compound & space group & case & method & remark & result \\
\hline
tetragonal Pd8Te & I4/mmm, no. 139 & (110) facet, 11.7 Å film & DFT-HSE06 & - & work function Φ 4.95 eV \\
tetragonal HfZr2Ru3 & P4/mmm, no. 123 & Y on the Hf site, 1 in 4 & r²SCAN-L & - & DOS within ~0.4 eV of E_F 0.295 states/eV per atom \\
rhombohedral Co2NiCu & R3m, no. 160 & (11-20) facet, 7.4 Å film & DFT-PBEsol & - & specific surface energy 2.61 J/m2 \\
tetragonal MnAl4 & I4/m, no. 87 & - & MACE-MPA-0 (machine-learned potential) & without LO-TO splitting & top zone-centre optical mode 361 cm⁻¹ \\
rhombohedral CoPt2Cu & R3m, no. 160 & (11-20) facet, 6.7 Å film & DFT-r2SCAN & - & specific surface energy 2.03 J/m2 \\
trigonal MgZn2Se2Te & P3m1, no. 156 & - & HISS+SOC & - & computed widest DOS gap near the Fermi level E_F 1.390 eV; computed gap between the highest occupied and lowest unoccupied levels 1.390 eV \\
tetragonal ordered Sc0.5In0.25Al0.25N & P4mm, no. 99 & - & DFT-r2SCAN & - & formation energy -1.31 eV/atom \\
hexagonal Y2SnN & P63/mmc, no. 194 & O on the N site, 1 in 8 & DFT-r2SCAN & - & DOS within ~0.4 eV of E_F 0.343 states/eV per atom \\
SrNiSn2Pb & Imm2 & - & OFR2 & doubtful: it includes the strain energy of another functional's geometry & formation energy -0.39 eV/atom \\
Mo5S3Se7 & Cm & neutral Mo vacancy (site 5 of 5), 45-atom cell & DFT (LDA) & doubtful & total magnetic moment per cell 0.000 μB \\
orthorhombic ordered Sc2Sn0.5Ge0.5O2 & Cmmm, no. 65 & - & DFT-r2SCAN & - & reflectance at 589 nm 15.68 %; n at 589 nm 1.851; absorption index k at 589 nm 0.808; n at 193 nm 1.428; absorption index k at 193 nm 1.236 \\
D022 VAl3 & I4/mmm & Mn substituting for Al (site 1 of 2), 6.67% Mn & BLYP & - & DOS within ~0.4 eV of E_F 0.498 states/eV per atom; spin polarization near the Fermi level 10.70 %; total magnetic moment per cell 4.09 μB; max. atomic spin moment m_s 3.161 μB \\
tetragonal AuGaTe2 & I-42d, no. 122 & neutral vacancy on the Au sublattice, 32-atom cell & DFT-r2SCAN & - & average outward displacement of the defect's nearest neighbors -0.189 Å; max. displacement of host atoms 0.212 Å \\
FeZn & P4/mmm & (110) surface, 10.7 Å film & r²SCAN+rVV10 & - & DOS within ~0.2 eV of E_F 0.592 states/eV per atom; spin polarization near the Fermi level -47.93 %; max. atomic spin moment m_s 2.946 μB \\
monoclinic FePtNi & C2, no. 5 & - & DFT-PBEsol & without LO-TO splitting & top zone-centre optical mode 259 cm⁻¹ \\
tetragonal CsRu2As2 & I4/mmm, no. 139 & - & DFT-r2SCAN & - & c33 52.43 GPa; c44 22.92 GPa; Poisson's ratio (Voigt–Reuss–Hill average) 0.251; longitudinal sound velocity v_l (polycrystalline) 3.422 km/s; isotropic aggregate V_S 1.974 km/s; Debye temperature from elastic constants 224.9 K \\
trigonal Sn2Pt3S3Se7 & P3m1, no. 156 & neutral vacancy on the Se sublattice (site 3 of 7), 45-atom cell & r²SCAN+rVV10 & - & average outward displacement of the defect's nearest neighbors -0.011 Å; max. displacement of host atoms 0.688 Å \\
orthorhombic ordered Sn0.125Ge0.875 & Imm2, no. 44 & neutral vacancy on the Sn sublattice, 32-atom cell, Ge-rich & DFT-HSE06 & doubtful: it includes the strain energy of another functional's geometry & defect formation enthalpy ΔH_f 2.99 eV \\
IrRhZn4Si2 & - & (11-20) film, about 8 Å thick, with Pt for the outermost Ir & HISS & - & DOS within ~0.2 eV of E_F 0.134 states/eV per atom \\
lizardite (Mg3H4Si2O9) & P31m, no. 157 & freestanding sheet, 2 layers & rVV10 & - & cleaving energy 0.99 J/m2 \\
IrCo2Al & - & thin (110)-oriented layer, about 7 Å thick, with Cu for the outermost Al & DFT-r2SCAN & - & DOS within ~0.2 eV of E_F 0.659 states/eV per atom; spin polarization near the Fermi level -38.55 %; max. atomic spin moment m_s 2.030 μB \\
TiW8 & I4/mmm & (110) surface, 6.7 Å film & DFT-PBEsol & - & DOS within ~0.2 eV of E_F 0.953 states/eV per atom \\
B2 CaCd & Pm-3m, no. 221 & - & DFT-r2SCAN & - & DOS within ~0.4 eV of E_F 0.618 states/eV per atom \\
tetragonal LaScGa6 & P4/mmm, no. 123 & - & DFT-r2SCAN & - & cell parameter a 4.284 Å; c 8.497 Å \\
tetragonal HfPtPd2 & I4/mmm, no. 139 & (100) facet, 5.9 Å film & BEEF-vdW & - & DOS within ~0.2 eV of E_F 0.521 states/eV per atom \\
Pd4GeSe8 & R-3m & neutral H interstitial, 26-atom cell & DFT-PBEsol & - & DOS within ~0.4 eV of E_F 0.417 states/eV per atom \\
triclinic ordered ReSe0.5Te1.5 & P-1, no. 2 & freestanding sheet, 2 layers & HSE06+D3 & - & cleaving energy 0.33 J/m2 \\
tetragonal CuInSn2 & P4/mmm, no. 123 & - & vdW-DF3-opt1 & doubtful & mean magnitude of the group velocity on the Fermi surface 8.913 10⁵ m/s \\
monoclinic TiSiNbGe3 & C2, no. 5 & - & DFT-r2SCAN & - & cell parameter a 4.964 Å; cell length b 8.602 Å; c 5.032 Å \\
rhombohedral AgAl6 & R-3m, no. 166 & (11-20) facet, 5.7 Å film & EAM (force field) & - & specific surface energy 1.05 J/m2 \\
Al4PAsSb2 & Cm & (010) surface, 10.4 Å film & MACE-MPA-0 (machine-learned potential) & - & specific surface energy 0.56 J/m2 \\
CsRbIn2O2 & Cm & (010) surface, 7.1 Å film & DFT-PBEsol & doubtful: the cells may differ in a second way, such as a distortion that only some of them made, so their differences needn't come from the stated change & computed direct band gap 1.126 eV \\